Simulation summary

* Cs2Al2As2O9 (space group P-1): r2SCAN computed widest gap near the Fermi level 4.792 eV, computed gap between filled and empty levels 4.792 eV
* MgTi2Pd9 (space group P4/mmm), neutral Pd vacancy (site 1 of 4), 48-atom cell, from the pure elements: HSE06 (remark: doubtful: it includes the strain energy of another functional's geometry) formation energy 1.76 eV
* (11-20) IrCo3Ni2 surface (space group P3m1), thickness t = 7.7 Å: HSE06 work function 4.27 eV
* Ag2CuPTe4 (space group I-4): HSE06 computed widest gap near the Fermi level 0.695 eV, computed gap between filled and empty levels 0.695 eV
* BaVNiAs2 (space group I-4m2): BEEF-vdW density of states within about 0.4 eV of the Fermi level 0.557 states/eV per atom, spin polarisation near the Fermi level 43.30 %, largest spin moment on one atom 1.230 μB
* (0 1 0) LuSeO3Cl surface (space group Pnma), thickness t = 3.4 Å: MACE-MPA-0 (machine-learned potential) surface energy 0.51 J/m2
* ordered In0.625Ga0.375P0.75Sb0.25 (space group Fmm2), point defect Sn_In (next to 4 P), 1 out of 10: r2SCAN lattice constant a 8.406 Å, lattice constant b 16.69 Å, lattice constant c 11.80 Å, mean distance from the doped site to its 4 nearest neighbours 2.626 Å, change in volume per atom 1.195 %
* CuAlSTe (space group I212121), N substituting for S, 1 in 8: PBEsol substitution energy 1.36 eV
* Sc4Ga3Si (space group Pmm2): HSE06 density of states within about 0.4 eV of the Fermi level 0.546 states/eV per atom
* SrRuPb2O6 (space group P21/c): PBEsol formation energy -1.46 eV/atom
* HfWTi2O8 (space group C2), neutral Hf-on-Ti antisite, 36-atom cell: HSE06 (remark: doubtful: the cells may be in different spin or electronic states, so their differences needn't come from the stated change) density of states within about 0.4 eV of the Fermi level 0.058 states/eV per atom, spin polarisation near the Fermi level 87.97 %, largest spin moment on one atom 0.879 μB
* ordered Hf0.25Zr0.25Ti0.5Si2 (space group Pm), point defect Va_Si (q = 0) (site 6 of 8), supercell size: 24 atoms, reference: pure elements: SevenNet-0 (machine-learned potential) formation energy 0.96 eV